DFT results

We ran DFT (r2SCAN) on Ca5Ge2Si [I4/mcm, #140] and found that its volume is 27.2 Å³/atom.